DFT results

LaSeS in P4bm
functional: r²SCAN
modulus of elasticity in shear: 41 GPa
modulus of elasticity: 103 GPa

AlHS in R3m, (0001) surface
functional: r²SCAN+rVV10
surface energy per unit area: 0.1 J/m2

ordered Ta0.5Nb0.5N in P6_3/mmc, (10-12) face
functional: r²SCAN
work function Φ: 4.1 eV

Nb3BiO9 in Pc, (010) face
functional: r²SCAN
ionization energy: 7.5 eV

Ni3Zn10O16 in Cmce
functional: r²SCAN+U
formation energy per atom: -1.3 eV/atom

Th4ScO4S5 in I4/mmm
functional: r²SCAN
width of the transparency window above the lowest plasmon: 1.85 eV
bandwidth of hyperbolic dispersion: 0.30 eV
C*: 5
L*: 51
a* (+ red, − green): -1
yellowness (b*): -5

disodium trisulfide in C2/c
functional: r²SCAN+rVV10
formation energy per atom: -0.8 eV/atom
lab value: Na2S3 (phase not stated): formation enthalpy = -103.4 kcal/mol, or -0.8968 eV/atom (298 K)

K2Hf3O6(O2) in P21/m
functional: r²SCAN0
decomposition energy (negative if stable): 76 meV atom⁻¹